First-principles data

Compound, Symmetry, Case, Functional, Remark, Result, measured
rhombohedral ordered Cd0.5Zn0.5Se, No. 160, "+2% (0001) biaxial strain, out-of-plane dimension fixed", vdW-DF2, -, strain-induced change in total energy 7.193 meV/atom; average in-plane stress (tensile positive) 1.987 GPa, -
ScAl3N4, Amm2, +1% biaxial strain in the (010) plane, PET-MAD-S 1.6 (machine-learned potential), -, strain-induced change in total energy 2.624 meV/atom; average in-plane stress (tensile positive) 3.661 GPa, -
MgInAlO4, R3m, -, PET-MAD-S 1.6+D3(BJ) (machine-learned potential), -, average volume per atom 11.0 Å^3/atom, -
CdI2-type hafnium(IV) sulfide, -, uniaxially strained by +3% along [1-100], HSE06+D3(BJ), -, "theoretical direct gap Eg,dir 2.604 eV", -
cubic RbBaSb, No. 216, -, SCAN0, -, theoretical energy gap 2.32 eV, -
monoclinic ordered Mg0.25Cd0.75S0.75Se0.25, No. 8, -, DFT-r2SCAN, -, conduction-band effective mass 0.18 m₀, -
orthorhombic Ir2Co5NiGe4, No. 42, -, DFT-r2SCAN, doubtful, enthalpy of formation -0.04 eV atom⁻¹, -
rhombohedral TiPdPtTe3Se3, No. 146, -, r²SCAN+rVV10, -, average volume per atom 24.7 Å^3/atom, -
Mg2SiO4, Fd-3m, -, r²SCAN+D4, -, "lowest zone-centre optic mode frequency (negative when imaginary) 212.1 cm^-1; orientationally averaged electronic relative permittivity εr,∞ 2.898; long-wavelength refractive index n∞ averaged over polarisation directions 1.702; refractive index difference ne − no 0.000", "Mg2SiO4 (forsterite): refractive index 1.67 (at 589 nm, single value for birefringent crystal); Mg2SiO4 (forsterite, Pnma): size of the birefringence 0.035 (at 589 nm)"
Cu2In4SbPTe4, C222, -, DFT (LDA), -, enthalpy of formation -0.20 eV atom⁻¹, -
AuCd-type NbPt, -, uniaxially strained by +1.6% along [001], DFT-r2SCAN, without LO-TO splitting, highest optical phonon frequency at Γ 205 cm^-1, -
monoclinic SnZn3TeSe3, No. 6, -, DFT-HSE06, -, mean bond length between the Sn site and its 4 nearest neighbours 2.904 angstrom, -